Computed values

At the HSE06 level, S2 Se1 Zn3 [P-4m2, tetragonal] shows a calculated minimum direct band gap of 2.851 eV and a hole effective mass (harmonic mean over directions) of 0.445 mₑ.

According to SevenNet-l3i5 (machine-learned potential), Cu2 O4 Sc1 Y1 [P-3m1, trigonal] has a single-crystal elastic constant C44 of 12.54 GPa and an isotropic Poisson ratio (VRH) of 0.376.

At the PET-OMat-S (machine-learned potential) level, Be1 Mg1 Se2 [I-42d, tetragonal] shows a formation energy from the elements of -1.0 eV/atom.

According to PBEsol, HMnOI [Pmc21] (-2% biaxial strain in the (010) plane) has an effective mass of electrons of 0.39 mₑ.

According to PET-OMat-S (machine-learned potential), Mg2 Mo4 Ni1 Rh5 [I4/mmm, tetragonal] (+1% equibiaxial strain in (001)) has an average volume per atom of 15 Å^3/atom.

At the HSE06 level, In5 La4 S13 [Pbam, orthorhombic] shows a calculated E_gap of 0.0 eV.

At the PBEsol level, MnCo2Ge [Fm-3m] (+3% biaxial strain in the (001) plane) shows a calculated density of 8.792 g/cm^3, a ⟨d_NN⟩ of 2.471 Å, a shortest Ge–X distance (X in the first shell) of 2.471 Å, a maximum first-shell Ge–neighbour separation r_max of 2.471 Å and a strain along the (001) plane normal of -3.245 %.

At the r2SCAN level, Hg3 Pb1 Te4 [Cm, monoclinic] (remark: doubtful: a label or description may not fit the structure that was computed) shows a DOS near E_F (about ±0.4 eV) of 0.221 states/eV per atom and an energy difference ΔE with respect to the Amm2 ordered configuration of -0.292 meV/atom.

According to HSE06+D3(BJ), C14H14N4O4 [P-1] (+3% biaxial strain in the (001) plane, other dimensions held) has a calculated E_gap of 3.1 eV.

At the r²SCAN+SOC level, La1 O4 Y2 [Cmcm, orthorhombic] (remark: doubtful: the average over energy may be far from the value at the Fermi level itself, and can even change the other way) shows a DOS near E_F (about ±0.4 eV) of 0.217 states/eV per atom.

At the r2SCAN level, Hg1 Mg2 S4 Zn1 [R3m, rhombohedral] (ordering with R3m symmetry, 20% of pairs unlike) shows an average volume per atom of 23 Å^3/atom.

According to LDA, B1 Cl5 Ge1 H3 P1 Sn1 [P2_1/m, monoclinic] (at a pressure of 1 GPa) (remark: doubtful) has a hole effective mass (harmonic mean over directions) of 2.057 mₑ.

At the TM level, CaZn [Pm-3m] shows an average volume per atom of 24 Å^3/atom.

According to HSE06@PBE, Al1 As1 In3 P3 [Cm, monoclinic] (+1.2% equibiaxial strain in (010)) has a calculated minimum direct band gap of 1.386 eV.

According to PBEsol, Ge1 Pd2 [I4/mmm, tetragonal] has a DOS near E_F (about ±0.2 eV) of 0.303 states/eV per atom, a ⟨v_F⟩ of 8.972 10⁵ m/s, a G_H of 37.87 GPa, a Young's modulus E in the Hill approximation of 105.4 GPa, an energy difference ΔE with respect to the P-62m phase of 112.8 meV/atom and an isotropic Poisson ratio (VRH) of 0.391.

At the PBEsol level, Co2 Pd1 Pt1 [P4/mmm, tetragonal] (uniaxially strained by -0.5% along [001]) shows a net magnetic moment μ of 1.1 μB/atom.